We ran HISS on zinc replacing tin (ZnSn) in rutile tin dioxide (space group P4$_2$/mnm, #136) (μ$_{tot}$(q = +1) = 3 μB, μ$_{tot}$(q = 0) = 2 μB) (remark: the same atoms are lower as another defect; from an extrapolated curve; such barriers missed their lab check, and real ones can be far lower) and found that its electron capture barrier E$_b$ (classical, CCD, initial charge state q = +1) is 0.48 eV. We ran DD-r2SCAN on zinc replacing titanium (ZnTi) in anatase (titanium dioxide) (μ$_{tot}$(q = -1) = 1 μB, μ$_{tot}$(q = -2) = 0 μB) (remark: one charge is never the lowest (negative U); the host also self-traps holes; from an extrapolated curve; such barriers missed their lab check, and real ones can be far lower) and found that its classical hole capture barrier at charge -2 from the configuration coordinate diagram is 0.00 eV and its Marcus barrier for valence-band hole capture by the -2 charge state is 0.01 eV. We ran DD-r2SCAN on vanadium replacing yttrium in cubic yttrium oxide (space group Ia$\bar{3}$, #206) (Y sublattice position coordinated by 6 O atoms, mean separation 2.28 Å, total spin magnetization 0 μB (charge state +2), 1 μB (charge state +1)) (remark: such barriers missed their lab check, and real ones can be far lower) and found that its electron capture barrier E$_b$ (classical, CCD, initial charge state q = +2) is 1.64 eV and its Marcus barrier for electron capture in charge state +2 is 1.62 eV. We ran DD-r2SCAN on oxygen in an interstitial position paired with oxygen in an interstitial position (O$_{\mathrm{i}}$–O$_{\mathrm{i}}$) in beta-silicon nitride (μ$_{tot}$(q = -1) = 1 μB, μ$_{tot}$(q = -2) = 0 μB) (remark: such barriers missed their lab check, and real ones can be far lower) and found that its electron capture barrier E$_b$ (classical, CCD, initial charge state q = -1) is 1.63 eV, its Marcus barrier for electron capture in charge state -1 is 0.72 eV and its Marcus barrier for valence-band hole capture by the -2 charge state is 0.36 eV.